DFT results

compound & space group & case & method & remark & result & observed \\
\hline
B20 rhodium germanide(001) surface & P213 & thickness t = 9.7 Å & r2SCAN & - & electronic density of states near the Fermi level (within about 0.2 eV) 0.509 states/eV per atom & - \\
Ca4BiSbO & Cmcm & - & r2SCAN & - & conduction-band effective mass 0.24 m₀ & - \\
1T-hafnium disulfide & - & 2D sheet, 3-layer slab & optB88-vdW & - & ionization potential 6.6 eV & - \\
beta-zirconium nitride chloride & - & 2D sheet, layer number N = 1 & PBE+D3(BJ) & - & conduction-band effective mass 0.57 m₀ & - \\
Cd3S2Se & P3m1 & (11-20) surface, 4.3 Å film & PBE & - & mean nearest-neighbor separation 2.498 Å; z_max − z_min of the slab's atomic positions 2.771 Å; smallest interatomic separation 2.473 Å & - \\
lanthanum oxide (La2O3) & P-3m1 & - & PBE+D3(BJ) & - & calculated lowest direct bandgap 3.998 eV & La2O3 (C-form, Ia-3): optical gap 5.6 eV (film, onset of strong absorption, UV absorption edge) \\
CdHgS2(11-20) surface & R3m & thickness t = 4.1 Å & PBEsol & - & EA 4.1 eV & - \\
calcite (calcium carbonate) & - & V_O^{×}, 30-atom supercell, elemental reference states & MACE-MPA-0 (machine-learned potential) & - & formation energy 5.4 eV & - \\
zinc-blende InAs & F-43m & - & LDA & - & lattice constant a 6.015 Å & a = 6.058 Å (cubic) \\
MgAl2 & P-3m1 & - & PBEsol & - & lattice constant a 2.961 Å; c 7.149 Å; density ρ 2.395 g/cm³; mean nearest-neighbor separation 2.870 Å; smallest interatomic separation 2.825 Å & - \\
FeNi2 & I4/mmm & - & MACE-MPA-0 (machine-learned potential) & - & Voigt–Reuss–Hill shear modulus 81.56 GPa; Young's modulus E in the Hill approximation 213.6 GPa; elastic tensor component C11 315.4 GPa; elastic tensor component C12 82.96 GPa; elastic tensor component C13 153.1 GPa; elastic tensor component C33 278.2 GPa & - \\
GaAlAs2 & P3m1 & neutral As vacancy (site 1 of 6), 48-atom cell, from the pure elements & PBEsol & - & formation energy 3.5 eV & - \\
Si4Ge3C & P-43m & - & PBEsol & - & atomic volume 18 Å^3/atom & - \\
Co2ZrSi2(100) surface & I4/mmm & thickness t = 7.4 Å & SevenNet-l3i5 (machine-learned potential) & - & γ_surf 2.1 J/m^2 & - \\
Zn3Sn & Pmmn & Ga substituting for Zn (next to 3 Sn and 7 Zn), 16.7% Ga & r2SCAN & doubtful: the cells may differ in a second way, such as a distortion that only some of them made, so their differences needn't come from the stated change & electronic density of states near the Fermi level (within about 0.4 eV) 0.342 states/eV per atom & - \\
Co2NiSi6 & P-3m1 & V_Si^{×} (next to 3 Co, 1 Ni and 6 Si), 36-atom supercell, elemental reference states & PET-OMat-S (machine-learned potential) & - & formation energy 1.9 eV & - \\